[rSCAN] Al₂LaLuO₆ (P4/mmm), under 3 GPa: electron effective mass = 0.53 m_e
[PBEsol] InAlO3 (P63/mmc), +1% uniaxial strain along [0001], other dimensions held: static dielectric constant = 11
[PBE+D3(BJ)] NbSe₂Te₂W (P3m1): volume = 23 Å³/atom
[MS2] InSe (P63/mmc) (remark: doubtful): mean Fermi velocity = 6.303 10⁵ m/s
[EAM (force field)] CuZr (Pm3̄m), (111) biaxial strain, ε = +3%: energy relative to the unstrained cell = 20.86 meV/atom, mean in-plane stress, positive in tension = 6.236 GPa
[PBEsol] AlV₃ (Pm3̄n): formation energy = -0.1 eV/atom
[LDA] cadmium(II) carbonate (CdCO₃) (R3̄c), in the unit cell of MgCO₃ (remark: without LO-TO splitting): highest zone-center phonon = 1594 cm-1
[SevenNet-0 (machine-learned potential)] AsGa₄P₂Sb (Amm2), +3% [100] uniaxial strain: energy relative to the unstrained cell = 4.487 meV/atom, uniaxial stress, positive in tension = 2.054 GPa
[PBEsol] Ca2SrP2O8 (R-3m), +2.4% uniaxial strain along [0001] (remark: doubtful): hole mass (harmonic mean over directions) = 1.924 m_e
[revPBE+D3] Ga₂SSe (P6₃mc), (0001) biaxial strain, ε = +0.75%: electron effective mass = 0.15 m_e
[PBEsol] Al₂In₃P₄Sb (Cm) (remark: without LO-TO splitting): highest zone-center phonon = 421 cm-1
[PBE] Ag₂Cu₁₉Ni₇ (P4/mmm): magnetic moment = 0.0 μB/atom
[GFN1-xTB (tight binding)] AlGa₃N₄ (P4̄3m), (001) biaxial strain, ε = +1.6% (remark: without LO-TO splitting): highest zone-center phonon = 464 cm-1
[HSE06] AsScSe₂Te, sheet (remark: doubtful): ionization potential = 6.8 eV
[PBEsol] AuCoLi₂Mg₄ (R3̄m), -2.4% [0001] uniaxial strain: lattice constant a = 4.535 Å, lattice constant c = 21.68 Å, density = 4.735 g/cm³, mean distance to the nearest neighbour = 2.651 Å, shortest distance from Li to its first shell of neighbours = 2.653 Å, longest distance from Li to its first shell of neighbours = 3.204 Å
[PBE] CSiTiW (R3m): formation energy = -0.4 eV/atom
[LDA] C₂CoNi (P4/mmm), in the unit cell of CoNiB₂: theoretical band gap = 0.0 eV
[HSE06@PBE] β-trisilicon tetranitride, +2.25% (0001) biaxial strain, out-of-plane dimension fixed: theoretical band gap = 5.7 eV [measured: unstrained Si3N4 (amorphous): band gap = 5.0 eV (298 K)]
[rev-vdW-DF2] HfPtSe₄ (P2/m), (100) biaxial strain, ε = +3%: energy relative to the unstrained cell = 14.75 meV/atom, mean in-plane stress, positive in tension = 3.241 GPa
[PBE0@PBE] GaInO₃ (P6₃/mmc), (0001) biaxial strain, ε = +1.6%: theoretical band gap = 3.4 eV [measured: unstrained GaInO3 (β-Ga2O3 type, C2/m): band gap = 3.3 eV (approximate)]
[PBE] silver vanadium trioxide (AgVO₃) (Fd3̄m), in the unit cell of AgTaO₃: electron effective mass = 0.43 m_e
[PBEsol] Zr3Ag3Hg2 (Pmm2): density of states within about 0.2 eV of the Fermi level = 0.620 states/eV per atom
[PBEsol] Ba₂PbSb₂ (Cmc2₁): formation energy = -0.8 eV/atom
[r²SCAN] Al₂Ga₂N₃Sb (Pm), -2.25% (001) biaxial strain, out-of-plane dimension fixed: mean distance to the nearest neighbour = 1.979 Å, shortest distance from N to its first shell of neighbours = 1.799 Å, longest distance from N to its first shell of neighbours = 1.954 Å